Calculations on HfTa2AlC2 (space group P63/mmc, hexagonal) with DFT (LDA) (remark: doubtful: it includes the strain energy of another functional's geometry) yield a formation energy of -0.76 eV/atom.
With SOGGA, we obtain for the (100) BaAu2BiSb surface (space group P4/nmm, tetragonal) (7.4 Å slab) (remark: doubtful: it includes the strain energy of another functional's geometry) a surface energy γ of 0.64 J m-2.
Calculations on the (100) surface of Pb2SnSSe2 (space group Imm2) (8.4 Å film) with DFT-HSE06 yield a theoretical VBM–CBM gap of 1.46 eV.
With DFT-PBEsol, we obtain for Zr4C3O (space group Cmmm) a density of electronic states g(E) within roughly 0.4 eV on either side of the Fermi level of 0.259 states/eV per atom, a Voigt–Reuss–Hill shear modulus of 164.0 GPa, a Young's modulus (Voigt–Reuss–Hill average) of 398.4 GPa, a Hill-averaged Poisson ratio of 0.215, a speed of sound (longitudinal, polycrystalline) of 8.077 km/s and a polycrystalline shear wave velocity of 4.869 km/s.
With DFT-HSE06, we obtain for the point defect As(Bi) in Bi2O2Se (bismuth oxyselenide) (space group I4/mmm, tetragonal) (1 in every 18 substituted) a cell length a of 3.861 Å, a c lattice constant of 12.41 Å, an average distance from the dopant site to its 4 nearest neighbors of 1.936 Å and a lattice volume change on a per-atom basis of 0.563 %.
Calculations on the point defect Se(P) in Mo5B2P (space group Fmmm, orthorhombic) (1 in every 4 substituted) with vdW-DF3-opt1 yield a density of electronic states g(E) within roughly 0.4 eV on either side of the Fermi level of 0.667 states/eV per atom.
With DFT-r2SCAN, we obtain for the (11-20) Pb3CdS2Se2 surface (space group R-3m, rhombohedral) (8.3 Å slab) a surface energy γ of 0.26 J m-2.
With DFT-HSE06, we obtain for the neutral point defect N(i) in C15 LuRh2 (lutetium-rich, 24 atoms/cell) (remark: doubtful: it includes the strain energy of another functional's geometry) an E_form of 0.99 eV.
Calculations on Sr2IrCu3Ga4 (space group P-4m2, tetragonal) with DFT (LDA) yield a density of electronic states g(E) within roughly 0.4 eV on either side of the Fermi level of 0.493 states/eV per atom.
Calculations on WMoC (space group Pca21) with DFT-r2SCAN yield a formation energy of -0.11 eV/atom.
Calculations on As2OS2 (space group C2/m, monoclinic) with SevenNet-0+D3(BJ) (machine-learned potential) yield a V/N of 19.1 Å^3/atom.
Calculations on the point defect Al(V) in Sr3V2O8 (strontium orthovanadate) (space group R-3m, rhombohedral) (1 in every 8 substituted) with DFT-PBEsol yield a total spin moment per cell of 2 μB and a maximum local spin moment of 0.468 μB.
Calculations on the (110) ZrTaC surface (space group C2/m, monoclinic) (9.1 Å slab) with DFT-r2SCAN yield an avg. NN distance r_NN of 2.162 Å, a film thickness measured between the outermost atomic centers of 8.268 Å and a minimum atomic pair distance r_min of 2.073 Å.
With PET-OMAD-S (machine-learned potential), we obtain for the point defect Sc(Ca) in CaMgNiGe2 (space group I-4m2, tetragonal) (1 in every 5 substituted) an energy of substitution of -0.01 eV.
Calculations on the (010) Y6RhZn5 surface (space group Cmmm, orthorhombic) (22.2 Å slab) with HISS (remark: doubtful: it includes the strain energy of another functional's geometry) yield a surface energy γ of 1.24 J m-2.
With HSE12s, we obtain for the (110) AuCu2Zn surface (space group Pmm2, orthorhombic) (4.3 Å slab) (remark: doubtful) a work function Φ of 4.53 eV.
With DFT-PBEsol, we obtain for the point defect K(La) (next to 4 Ga and 8 Si) in La2GaSi3 (space group Fmmm, orthorhombic) (25% K doping) a density of electronic states g(E) within roughly 0.4 eV on either side of the Fermi level of 0.496 states/eV per atom.
With vdW-DF-cx, we obtain for the (10-10) Mg3ZnAl3Ge2 surface (space group P-62m, hexagonal) (5.8 Å slab) a density of electronic states g(E) within roughly 0.2 eV on either side of the Fermi level of 0.541 states/eV per atom.
Calculations on Cs2AgCoI2Cl4 (space group C2/m) with DFT-HSE06 yield a formation energy of -1.19 eV/atom.
With MS-B86bl, we obtain for TaAl6 (space group I4/mmm) a density of electronic states g(E) within roughly 0.2 eV on either side of the Fermi level of 0.351 states/eV per atom.
With DFT-r2SCAN, we obtain for the neutral point defect V(Ta) in TaRu3 (space group P63/mmc, hexagonal) (periodic cell with 24 atoms) a density of electronic states g(E) within roughly 0.4 eV on either side of the Fermi level of 1.088 states/eV per atom.
With rev-vdW-DF2, we obtain for a neutral Al-on-P antisite (site 3 of 4) in Ga3AlN2P2 (space group P1) (32-atom cell) a theoretical energy gap between occupied and unoccupied states of 0.000 eV.
Calculations on a neutral Nb vacancy in TaNbO5 (space group Cc) (28-atom cell) with DFT-PBEsol yield a total spin moment per cell of 3 μB and a maximum local spin moment of 0.734 μB.
Calculations on the neutral point defect V(Zn) in ZnCrPO5 (space group P-1, triclinic) (relative to the pure elements, supercell of 32 atoms) with DFT-r2SCAN (remark: doubtful) yield an E_form of 3.28 eV.